Computed values

[RPBE ΔSCF on r²SCAN+rVV10 geometries] bare (100)-oriented copper surface, O atom (bonded to Mo, and to 2 Cu of the surface) of intact adsorbed MoO2Cl2, θ = 0.99 nm⁻² (remark: not checked against measurements; at best metastable, as a reacted form is lower): BE(O 1s) + Φ(adsorbate-free surface) − BE(O 1s, O bonded to Mo in MoO2Cl2 gas) = -3.33 eV
[r²SCAN ΔSCF] amorphous InGaZnO_x (In/Ga/Zn molar ratio 2/3/1), O atom (of a hydroxyl; neighbours Ga at 1.88 Å (which has 4 O), In at 2.17 Å (5 O); H at 0.983 Å; 0.98 Å from the defect) at an O vacancy holding two H (charge +2; as one H on metal and a hydroxyl; the missing O was bonded to 1 In and 2 Ga; nearest metals Ga at 1.9 Å, In at 1.9 Å, Ga at 3.1 Å, Ga at 3.2 Å and Ga at 3.6 Å) (remark: a learned potential made the glass; includes a lasting rearrangement of the glass; without the cell's charged background, about 0.2 eV higher per unit of positive charge): O 1s core-level binding energy shift relative to the O average in the defect-free film = 1.48 eV
[r²SCAN ΔSCF on r²SCAN+rVV10 geometries] SiO2(101) (α-cristobalite, single SiOH: 4.9 nm⁻²), O atom (in C12H29O4Zr; bonded to H, C and Zr; donating an H bond to O) of reacted Zr(OiPr)4 (turned into C12H29O4Zr (with H from the slab, on O)), θ = 0.61 nm⁻² (remark: not checked against measurements; other products may be lower): core-level O 1s binding-energy shift (relative to O bonded to C and Zr in gaseous Zr(OiPr)4) = 2.05 eV, initial-state part of the O 1s shift (relative to O bonded to C and Zr in gaseous Zr(OiPr)4) = 1.98 eV, final-state (screening) part of the O 1s shift (relative to O bonded to C and Zr in gaseous Zr(OiPr)4) = 0.07 eV
[HSE06 ΔSCF] SiO2/4H-SiC(1-100) interface, O atom (bonded to 1 C at 1.34 Å and 1 Si at 1.64 Å with an angle of 139°; bonded to the added C; 1.3 Å into the amorphous SiO2 from the interface) at interstitial C (charge -1; spin moment 1 μB; 1.2 Å into the amorphous SiO2 from the interface) in a stack (remark: atoms' shifts narrowly missed their lab check; one small model of the interface; the mean of any spin-split line): EB(O 1s, with defect) − EB(O 1s, same atom without defect) = -0.18 eV
[r²SCAN ΔSCF] A-La2O3, complex of a missing La atom and Zr replacing La, charge -2, atom: O with 3 La at 2.29 to 2.33 Å, 2.5 Å from the defect (remark: such values missed their lab check): O 1s binding energy shift with respect to the corresponding site in the pristine bulk = -0.59 eV, O 1s BE shift referenced to the mean over O sites in the pristine host = -0.46 eV, initial-state O 1s binding-energy shift with respect to the corresponding site in the pristine crystal = -0.55 eV, final-state contribution to the O 1s core-level shift relative to the same site in the perfect crystal = -0.04 eV
[PBEsol ΔSCF on r²SCAN+rVV10 geometries] bare m-HfO2(-111) surface, O atom (bonded to H and O; donating an H bond to O) of intact adsorbed H2O2, θ = 0.76 nm⁻² (remark: not checked against measurements; at best metastable, as a reacted form is lower; less sure, as electrons probably drifted into a level that the hole pulls down): O 1s core-electron binding energy shift (ΔCEBE) from the O with bonded neighbours H and O in H2O2 vapour = -2.86 eV
[LAK ΔSCF on r²SCAN geometries] amorphous In2O3, O atom (neighbours In at 2.09 Å (which has 6 O), In at 2.16 Å (5 O), In at 2.19 Å (5 O), In at 2.26 Å (6 O)), defect-free, quenched sample 7 (remark: not checked against measurements; a learned potential made the glass): O 1s core-level binding energy shift relative to the O average in the defect-free film = 0.25 eV
[HSE06 ΔSCF on r²SCAN geometries] non-crystalline In-Ga oxide of metal composition In:Ga = 2:1, O atom (of a hydroxyl; neighbours Ga at 1.96 Å (which has 5 O), Ga at 2.28 Å (5 O), In at 2.28 Å (6 O); H at 0.990 Å; 0.99 Å from the defect) at interstitial H (charge +1; as a hydroxyl; nearest metals Ga at 2.4 Å, In at 2.6 Å, Ga at 2.7 Å, In at 2.7 Å and Ga at 2.8 Å) (remark: a learned potential made the glass; without the cell's charged background, about 0.2 eV higher per unit of positive charge): O 1s core-level binding energy shift relative to the O average in the defect-free film = 1.95 eV
[PBEsol ΔSCF on HSE06 geometries] amorphous Al2O3 film on amorphous SiO2, O atom (bonded to 3 Al at 1.80 to 1.81 Å; 2.7 Å from the defect's centre; 0.5 Å into the amorphous Al2O3 from the interface) at interstitial H (charge -1; 1.4 Å into the amorphous SiO2 from the interface) in a stack (remark: atoms' shifts narrowly missed their lab check; one small model of the interface): EB(O 1s, with defect) − EB(O 1s, same atom without defect) = -0.98 eV, O 1s core-level shift in the initial-state approximation, with respect to the same atom in the absence of the defect = -0.87 eV, final-state term of ΔEB(O 1s) relative to the same atom in the defect-free model = -0.11 eV
[LAK ΔSCF on r²SCAN geometries] amorphous InGaZnO_x (In/Ga/Zn molar ratio 3/2/1), O atom (neighbours Ga at 1.82 Å (which has 4 O), Ga at 1.88 Å (5 O), In at 2.10 Å (5 O); 3.81 Å from the defect) at an O vacancy holding one H (charge -1; as H on metal; the missing O was bonded to 2 In, 1 Ga and 1 Zn; nearest metals Zn at 1.8 Å, Ga at 2.0 Å, In at 2.2 Å, In at 2.6 Å and In at 3.3 Å) (remark: not checked against measurements; a learned potential made the glass; it may ionize in a larger cell; metals trap two of the electrons, and in HSE06 such forms are almost never as stable as charge +1; includes a lasting rearrangement of the glass; without the cell's charged background, about 0.2 eV higher per unit of positive charge): O 1s core-level binding energy shift relative to the O average in the defect-free film = 0.25 eV
[HSE06 ΔSCF on HSE06+D3(BJ) geometries] amorphous SiO2 on monolayer MoS2, O atom (bonded to 2 Si at 1.61 Å with an angle of 137°; 5.3 Å from the defect's centre; 6.5 Å into the amorphous SiO2 from the interface) at an O vacancy (charge 0; 1.8 Å into the amorphous SiO2 from the interface) in a stack (remark: atoms' shifts narrowly missed their lab check; one small model of the interface): EB(O 1s, with defect) − EB(O 1s, same atom without defect) = -0.09 eV
[HSE06 ΔSCF on r²SCAN geometries] non-crystalline Ga-Zn oxide of metal composition Ga:Zn = 1:5, O atom (neighbours Zn at 1.93 Å (which has 4 O), Zn at 1.94 Å (4 O), Zn at 1.95 Å (4 O), Zn at 1.97 Å (4 O)), defect-free, melt-quenched sample 7 (remark: not checked against measurements; a learned potential made the glass): O 1s core-level binding energy shift relative to the O average in the defect-free film = -0.03 eV
[r²SCAN ΔSCF on HSE06 geometries] amorphous HfO2 on amorphous InGaZnO4, O atom (bonded to 3 Hf at 2.10 to 2.13 Å; 4.4 Å from the defect's centre; 4.4 Å into the amorphous HfO2 from the interface) at interstitial O (charge -2; 5.8 Å into the amorphous HfO2 from the interface) in a stack (remark: atoms' shifts narrowly missed their lab check; one small model of the interface; includes a wider rearrangement of the stack; atoms move off their sites): EB(O 1s, with defect) − EB(O 1s, same atom without defect) = 0.48 eV
[r²SCAN ΔSCF on r²SCAN+rVV10 geometries] hydroxylated anatase TiO2(001), with 4.7 terminal OH per nm², O atom (in HO2; bonded to O, and to Ti of the surface; accepting an H bond from O) of the adsorbed product of the step OH* + H2O2 → OOH* + H2O, coverage 0.78 per nm² (remark: not checked against measurements; the real surface's full reconstruction is left out; the product may have lower forms; less sure, as electrons probably drifted into a level that the hole pulls down): O 1s core-electron binding energy shift (ΔCEBE) from the O with bonded neighbours H and O in H2O2 vapour = -2.90 eV, ΔEFS(O 1s) relative to O bonded to H and O in gas-phase H2O2 = -3.33 eV
[HSE06 ΔSCF on r²SCAN geometries] low-density amorphous InGaZnO4 (4.75 g/cm³), O atom (of a hydroxyl; neighbours Ga at 1.88 Å (which has 4 O), In at 2.14 Å (4 O); H at 0.967 Å; 0.97 Å from the defect) at two interstitial H from a split H2 (charge 0; as one H on metal and a hydroxyl; the metals nearest to either H are Zn at 1.9 Å, In at 1.9 Å, Ga at 2.4 Å, In at 2.5 Å and Zn at 3.2 Å) (remark: a learned potential made the glass): O 1s core-level binding energy shift relative to the O average in the defect-free film = 2.87 eV
[HSE06 ΔSCF on r²SCAN geometries] non-crystalline Ga-Zn oxide of metal composition Ga:Zn = 2:1, O atom (neighbours Ga at 1.87 Å (which has 4 O), Ga at 1.89 Å (4 O), Ga at 1.92 Å (5 O)), defect-free, melt-quenched sample 6 (remark: not checked against measurements; a learned potential made the glass): O 1s core-level binding energy shift relative to the O average in the defect-free film = 0.50 eV
[HSE06 ΔSCF] amorphous Al2O3 on amorphous InGaZn4O7, O atom (bonded to 3 Al at 1.77 to 1.85 Å; 1.6 Å into the amorphous Al2O3 from the interface) in a stack (remark: atoms' shifts narrowly missed their lab check; one small model of the interface): O 1s binding energy shift relative to the average inside the amorphous Al2O3 = -0.30 eV
[HSE06 ΔSCF on r²SCAN geometries] non-crystalline In-Zn oxide of metal composition In:Zn = 1:1, O atom (of a hydroxyl; neighbours Zn at 1.99 Å (which has 4 O), Zn at 2.02 Å (5 O), Zn at 2.08 Å (4 O); H at 0.985 Å; 0.99 Å from the defect) at interstitial H (charge -1; as a hydroxyl; nearest metals In at 2.2 Å, Zn at 2.3 Å, Zn at 2.3 Å, Zn at 2.5 Å and Zn at 2.8 Å) (remark: a learned potential made the glass; it may ionize in a larger cell; metals trap two of the electrons, and in HSE06 such forms are almost never as stable as charge +1; without the cell's charged background, about 0.2 eV higher per unit of positive charge): O 1s core-level binding energy shift relative to the O average in the defect-free film = 1.53 eV
[HSE06 ΔSCF on r²SCAN geometries] non-crystalline Ga-Zn oxide of metal composition Ga:Zn = 5:1, O atom (neighbours Ga at 1.84 Å (which has 4 O), Ga at 1.87 Å (4 O), Ga at 1.97 Å (5 O); 3.14 Å from the defect) at an O vacancy (charge +2; the missing O was bonded to 3 Ga; nearest metals Ga at 1.5 Å, Ga at 2.0 Å, Ga at 2.8 Å, Ga at 3.0 Å and Ga at 3.4 Å) (remark: not checked against measurements; a learned potential made the glass; without the cell's charged background, about 0.2 eV higher per unit of positive charge): O 1s core-level binding energy shift relative to the O average in the defect-free film = -0.11 eV
[PBEsol ΔSCF on HSE06 geometries] Al2O3/4H-SiC(0001) interface, O atom (bonded to 3 Al at 1.78 to 2.08 Å; 1.9 Å from the defect's centre; 2.5 Å into the amorphous Al2O3 from the interface at the C face (000-1) of 4H-SiC) at an O vacancy (charge +2; 2.1 Å into the amorphous Al2O3 from the interface at the C face (000-1) of 4H-SiC) in a stack (remark: atoms' shifts narrowly missed their lab check; one small model of the interface; includes a wider rearrangement of the stack): O 1s XPS peak shift toward higher binding energy from the average position inside the amorphous Al2O3 before the defect is introduced = 0.18 eV, initial-state contribution to the O 1s core-level shift relative to the mean line position inside defect-free amorphous Al2O3 = 0.73 eV, O 1s binding energy shift arising from final-state effects, relative to the average line inside the amorphous Al2O3 in the absence of the defect = -0.55 eV
[HSE06 ΔSCF] amorphous SiO2 on an amorphous InGaZnO4 substrate (structural model 2), O atom (bonded to 1 H at 0.97 Å, 1 Ga at 1.99 Å, 1 Zn at 2.17 Å and 1 In at 2.20 Å; bonded to the added H; 3.2 Å into the amorphous InGaZnO4 from the interface) at Cu on Ga's site with added H (charge 0; spin moment 1 μB; 3.6 Å into the amorphous InGaZnO4 from the interface) in a stack (remark: atoms' shifts narrowly missed their lab check; one small model of the interface; the mean of any spin-split line; a lower structure may be missing): O 1s XPS peak shift toward higher binding energy from the average position inside the amorphous InGaZnO4 before the defect is introduced = 1.85 eV
[r²SCAN ΔSCF] amorphous In-Ga-Zn oxide (In:Ga:Zn = 1:3:2), O atom (neighbours Ga at 1.83 Å (which has 4 O), Ga at 1.88 Å (4 O), Zn at 2.03 Å (4 O)), defect-free, quenched sample 6 (remark: not checked against measurements; a learned potential made the glass): O 1s core-level binding energy shift relative to the O average in the defect-free film = 0.15 eV
[LAK ΔSCF on r²SCAN geometries] amorphous InGaZnO_x (In/Ga/Zn molar ratio 2/1/1), O atom (neighbours Ga at 1.88 Å (which has 4 O), Ga at 2.01 Å (4 O), Zn at 2.07 Å (4 O), In at 2.24 Å (5 O); 2.52 Å from the defect) at an O vacancy (charge +2; the missing O was bonded to 2 Ga and 1 Zn; nearest metals Ga at 1.8 Å, Zn at 1.9 Å, Ga at 2.7 Å, Ga at 2.7 Å and Ga at 3.4 Å) (remark: not checked against measurements; a learned potential made the glass; without the cell's charged background, about 0.2 eV higher per unit of positive charge): O 1s core-level binding energy shift relative to the O average in the defect-free film = 1.10 eV
[r²SCAN ΔSCF] amorphous InGaZnO_x (In/Ga/Zn molar ratio 5/1/6), O atom (of a hydroxyl; neighbours In at 2.09 Å (which has 6 O), Zn at 2.12 Å (4 O), In at 2.34 Å (5 O); H at 0.975 Å; 0.98 Å from the defect) at interstitial H (charge -1; as a hydroxyl; nearest metals Zn at 2.4 Å, In at 2.4 Å, Zn at 2.4 Å, In at 2.5 Å and Zn at 2.9 Å) (remark: a learned potential made the glass; the structure isn't a minimum in HSE06; it may ionize in a larger cell; metals trap two of the electrons, and in HSE06 such forms are almost never as stable as charge +1; without the cell's charged background, about 0.2 eV higher per unit of positive charge): O 1s core-level binding energy shift relative to the O average in the defect-free film = 1.37 eV
[RPBE ΔSCF on r²SCAN+rVV10 geometries] bare (111)-oriented iridium surface, O atom (bonded to H and C, and to Ir of the surface) of intact adsorbed tBuOH, θ = 0.98 nm⁻² (remark: not checked against measurements): core-level O 1s binding-energy shift (relative to O bonded to H and C in gaseous tBuOH, after adding the adsorbate-free surface's work function) = -0.48 eV
[PBEsol ΔSCF on r²SCAN+rVV10 geometries] chlorine-terminated silicon (111) with one chlorine atom on each outermost silicon atom, O atom (in O2Ru; bonded to Ru, and to Si of the surface) of reacted RuO4 (split into ClO2Ru (with Cl from the slab, on Si) and 2 × O (on Si)), θ = 0.87 nm⁻² (remark: not checked against measurements; other products may be lower; less sure, as electrons probably drifted into a level that the hole pulls down): O 1s binding energy shift relative to O bonded to Ru in gas-phase RuO4 = -2.79 eV
[HSE06 ΔSCF] Hf0.5Zr0.5O2/SiO2 bilayer on (001) silicon, O atom (bonded to 1 H at 0.97 Å, 1 Si at 1.70 Å and 1 Zr at 2.22 Å; bonded to the added H; 2.3 Å into the amorphous SiO2 from the SiO2/Hf0.5Zr0.5O2 interface nearest the channel's lower face) at interstitial H (charge +1; 2.8 Å into the amorphous SiO2 from the SiO2/Hf0.5Zr0.5O2 interface nearest the channel's lower face) in a stack (remark: atoms' shifts narrowly missed their lab check; one small model of the interface): EB(O 1s, with defect) − EB(O 1s, same atom without defect) = 3.03 eV
[r²SCAN ΔSCF] amorphous InGaZnO_x (In/Ga/Zn molar ratio 2/1/2), O atom (neighbours Ga at 1.84 Å (which has 4 O), Zn at 1.92 Å (4 O), Zn at 2.04 Å (4 O), Zn at 2.39 Å (4 O); 2.91 Å from the defect) at an O vacancy holding one H (charge -1; as H on metal; the missing O was bonded to 1 In, 1 Ga and 1 Zn; nearest metals Ga at 1.5 Å, Zn at 1.9 Å, In at 2.0 Å, Zn at 3.4 Å and Zn at 3.7 Å) (remark: not checked against measurements; a learned potential made the glass; it may ionize in a larger cell; metals trap two of the electrons, and in HSE06 such forms are almost never as stable as charge +1; without the cell's charged background, about 0.2 eV higher per unit of positive charge): O 1s core-level binding energy shift relative to the O average in the defect-free film = 0.49 eV
[HSE06 ΔSCF on r²SCAN geometries] amorphous InGaZnO_x (In/Ga/Zn molar ratio 1/3/6), O atom (neighbours Ga at 1.87 Å (which has 5 O), Zn at 1.87 Å (4 O), Zn at 2.00 Å (5 O); 3.89 Å from the defect) at an O vacancy holding one H (charge -1; as H on metal; the missing O was bonded to 1 In, 1 Ga and 2 Zn; nearest metals Zn at 1.5 Å, Ga at 1.7 Å, Zn at 2.0 Å, In at 2.6 Å and Ga at 3.5 Å) (remark: not checked against measurements; a learned potential made the glass; metals trap two of the electrons, and in HSE06 such forms are almost never as stable as charge +1; without the cell's charged background, about 0.2 eV higher per unit of positive charge): O 1s core-level binding energy shift relative to the O average in the defect-free film = -0.39 eV
[PBEsol ΔSCF on HSE06 geometries] amorphous HfO2 film on amorphous In3GaZn2O8, O atom (bonded to 3 Hf at 2.04 to 2.31 Å; 5.0 Å from the defect's centre; 4.2 Å into the amorphous HfO2 from the interface) at an O vacancy (charge 0; 0.4 Å into the amorphous HfO2 from the interface) in a stack (remark: atoms' shifts narrowly missed their lab check; one small model of the interface): EB(O 1s, with defect) − EB(O 1s, same atom without defect) = 0.04 eV, O 1s core-level shift in the initial-state approximation, with respect to the same atom in the absence of the defect = 0.07 eV, final-state term of ΔEB(O 1s) relative to the same atom in the defect-free model = -0.03 eV
[PBEsol ΔSCF on r²SCAN geometries] W(110)/m-HfO2(010)/W(110) stack with 5.6 extra O atoms per nm², O atom (bonded to 3 Hf at 2.04 to 2.09 Å; 3.0 Å from the defect's centre; 4.4 Å into the monoclinic HfO2(010) from the electrode's outer plane) at Si on Hf's site (2.0 Å into the monoclinic HfO2(010) from the electrode's outer plane) in a stack (remark: atoms' shifts narrowly missed their lab check; one small model of the interface; includes a wider rearrangement of the stack): EB(O 1s, with defect) − EB(O 1s, same atom without defect) = -0.65 eV, O 1s core-level shift in the initial-state approximation, with respect to the same atom in the absence of the defect = -0.70 eV, final-state term of ΔEB(O 1s) relative to the same atom in the defect-free model = 0.05 eV
[LAK ΔSCF on r²SCAN geometries] non-crystalline Ga-Zn oxide of metal composition Ga:Zn = 1:2, hydroxyl's O at interstitial H (charge -1; with two electrons trapped on metals) (remark: a learned potential made the glass; without the cell's charged background, about 0.2 eV higher per unit of positive charge; some sites may ionize in a larger cell; some sites aren't minima in HSE06; most sites include a lasting rearrangement of the glass; most sites are probably less stable than at charge +1): mean O 1s core-level binding-energy shift over 32 sites (relative to the O mean in the defect-free film) = 1.13 eV, shift in O 1s core-electron binding energy (ΔCEBE) from the O average of the film without defects, minimum of 32 sites = 0.09 eV, O 1s binding energy minus its mean over O atoms in the defect-free film, highest of 32 sites = 2.47 eV, mean O 1s binding energy of the 3 sites bound to 2 Ga minus that of all O atoms in the defect-free film = 1.41 eV, O 1s core-level binding energy shift relative to the O average in the defect-free film, averaged over the 5 sites bonded to 1 Ga and 1 Zn = 1.35 eV, O 1s core-level binding energy shift relative to the O average in the defect-free film, averaged over the 10 sites bonded to 1 Ga and 2 Zn = 1.32 eV